[HSE06] YScAgIn in F-43m, cubic, neutral yttrium-on-indium antisite (Y_In), 32-atom cell, from the pure elements (remark: doubtful: it includes the strain energy of another functional's geometry): ΔEf = 3.26 eV
[r2SCAN] Ag2VAsO6 in P-1, triclinic, germanium-for-arsenic substitution (Ge_As), 1 in 4: ΔE_sub = 0.11 eV